DFT results

Q: What does r²SCAN give for the (10-11) surface of BaMo6S8 (R-3) (ending in half a plane of Ba over S)?
A: The work function is 3.64 eV.

Q: What does r²SCAN give for a (101)-oriented surface of tetragonal PdGa5 (I4/mcm) (terminated by a half-occupied layer of Ga over Ga)?
A: The work function is 4.24 eV.

Q: What does r²SCAN give for a (11-20)-oriented surface of rhombohedral Ba4SrCa8 (R-3m) (terminated by Ba4SrCa8 over Ba4SrCa8)?
A: The work function is 2.57 eV.

Q: What does r²SCAN give for a (110)-oriented surface of tetragonal Ta4Rh5 (I4/mmm) (terminated by 2 Ta over Rh)?
A: The work function is 4.37 eV.

Task: estimate the r²SCAN result for a (110)-oriented surface of tetragonal CuHg2BSe4 (I-4) (terminated by Se over HgB).
Answer: work function 4.51 eV

Q: What does r²SCAN give for a (212)-oriented surface of triclinic Ba13Bi11O36 (P-1) (terminated by Ba4O3 (out of Ba12O10) over O)?
A: The work function is 3.84 eV.

Task: estimate the r²SCAN result for a (211)-oriented surface of cubic Ta3SiN4 (Pm-3m) (terminated by a half-occupied layer of Ta2N2 over TaSiN2).
Answer: work function 3.99 eV

Q: What does r²SCAN give for a (111)-oriented surface of cubic Hf6Co16Si7 (Fm-3m) (terminated by 3 Si over Co)?
A: The work function is 4.85 eV.

Task: estimate the r²SCAN result for a (100)-oriented surface of orthorhombic HfFe2Si2 (Pbcm) (terminated by Si over Fe).
Answer: work function 5.17 eV

Task: estimate the r²SCAN result for a (102)-oriented surface of tetragonal Ba4SrSn5O15 (P4/mmm) (terminated by SnO2 over BaO, SnO2, BaO, SnO2, BaO, SnO2 and BaO).
Answer: work function 5.03 eV

Task: estimate the r²SCAN result for a (001)-oriented surface of orthorhombic MoMnAs2 (Pmn2_1) (terminated by As over Mn).
Answer: work function 4.84 eV

Q: What does r²SCAN give for a (100)-oriented surface of orthorhombic Ta2NbMoB4 (Amm2) (terminated by TaB over MoB)?
A: The work function is 3.96 eV.

Task: estimate the r²SCAN result for a (101)-oriented surface of tetragonal MgIr4ZnGa2 (P4/mmm) (terminated by a half-occupied layer of Ir over MgZn).
Answer: work function 4.53 eV

Q: What does r²SCAN give for a (011)-oriented surface of orthorhombic La3Pd5Si (Imma) (terminated by LaPd2 over LaSi)?
A: The work function is 3.06 eV.

Q: What does r²SCAN give for a (10-11)-oriented surface of hexagonal LiYGa4 (P-6m2) (terminated by Li over Ga)?
A: The work function is 3.35 eV.

Q: What does r²SCAN give for a (103)-oriented surface of tetragonal Sc2Ti2SbAs (I4mm) (terminated by As over ScTi)?
A: The work function is 3.93 eV.

Q: What does r²SCAN+rVV10 give for a (10-11)-oriented surface of hexagonal Ce3TiSb5 (P6_3/mcm) (terminated by Ce over Sb)?
A: The work function is 3.62 eV.

Task: estimate the r²SCAN result for a (101)-oriented surface of tetragonal LaPd2O4 (I4_1/a) (terminated by O over O and 3 Pd).
Answer: work function 5.81 eV

Task: estimate the r²SCAN result for the (331) surface of δ-TaN (Fm-3m) (ending in Ta over N).
Answer: work function 4.51 eV
In experiments on TaN (phase not stated), the work function is 4.3 eV (film, approximate, gate metal).

Q: What does r²SCAN give for a (001)-oriented surface of monoclinic Ba8RhPtAu2 (P2/m) (terminated by 2 Au over 2 Ba)?
A: The work function is 3.31 eV.

Q: What does r²SCAN give for a (0001)-oriented surface of Nb7Ni6 μ phase (terminated by 3 Ni over Nb)?
A: The work function is 4.53 eV.

Task: estimate the r²SCAN result for the (100) surface of CaPt2O4 (P42/mmc) (ending in Ca over PtO4).
Answer: work function 1.95 eV

Q: What does r²SCAN give for a (100)-oriented surface of tetragonal BaMg4Ge3 (P4/mmm) (terminated by Mg2Ge2 over BaMg2Ge)?
A: The work function is 4.13 eV.

Task: estimate the r²SCAN result for a (100)-oriented surface of tetragonal Sc2Mg2CuAgAu2 (P-4m2) (terminated by ScMgCuAu over ScMgAgAu).
Answer: work function 3.71 eV